compound & space group & system & functional & remark & result \\
\hline
Al$_7$PAs$_2$Sb$_4$ & R3m, #160 & at 4 GPa & evGW0@PBEsol & - & computed energy gap 1.10 eV \\
In$_2$Se$_3$S$_2$ & Cm, #8 & - & r2SCAN+D3(BJ) & - & E$_f$ -0.39 eV/atom \\
FeHf$_2$Si$_2$ & P4/mbm, #127 & - & PBEsol & - & E$_f$ -0.79 eV/atom \\
CrPt4 & P-1 & -2.4% biaxial strain in the (100) plane & LDA & - & DOS within ~0.4 eV of E$_F$ 1.174 states/eV per atom; maximum local spin moment 2.024 μ_B \\
Mg3WN4 & C2/m & +0.5% biaxial strain in the (001) plane & r²SCAN & - & hole conductivity effective mass (directional harmonic mean) 0.806 m₀; E(ε) − E(0) 0.184 meV/atom; mean in-plane stress σ$_∥$ (positive = tensile) 0.661 GPa \\
Mn$_3$CuAl$_4$ & Pmmm, #47 & +2.4% biaxial strain in the (001) plane & r2SCAN+SOC & - & magnetic moment per atom 1.10 μ_B/atom \\
Fe$_3$Cu$_5$ & P2/m, #10 & at 8 GPa & PBEsol & doubtful & magnetic moment per atom 0.00 μ_B/atom \\
Cr$_2$RhPt & Cmmm, #65 & - & MACE-MPA-0 (machine-learned potential) & not the ground state & incompressibility 174 GPa \\
SrGeF & R$\bar{3}$m, #166 & - & PBEsol & without LO-TO splitting & ω$_{max}$(Γ) 273 cm-1 \\
C$_3$H$_3$BrN$_2$S$_3$ & P2$_1$/m, #11 & - & HSE06+D3(BJ) & - & computed direct gap E$_g$,dir 2.406 eV; hole conductivity effective mass (directional harmonic mean) 2.567 m₀ \\
Pb$_3$Zn$_2$S$_2$Te$_3$ & Imm2, #44 & - & LDA & - & volume 31.7 A^3/atom \\
zincblende magnesium telluride & - & - & TASK & - & median optical excitation energy 7.170 eV \\
Pd5Si3 & Cmmm & - & PET-OMat-S (machine-learned potential) & - & incompressibility 142 GPa \\
SmRhP & I4$_1$md, #109 & on the lattice of LaRhP & PBEsol & - & mean nearest-neighbour (NN) spacing 2.614 angstrom; average of the 12 shortest interatomic distances from the Sm site 3.132 angstrom \\
ScCuNiGe$_2$ & I$\bar{4}$m2, #119 & - & PBEsol & - & reflectance R at λ = 589 nm 47.45 %; n(589 nm) 2.783; optical constant k at λ = 589 nm 2.622; n(193 nm) 1.643; optical constant k at λ = 193 nm 2.378 \\
SrCaMg$_4$O$_6$ & C2/m, #12 & +0.5% biaxial strain in the (001) plane & PET-MAD-S 1.6 (machine-learned potential) & - & volume 11.9 A^3/atom \\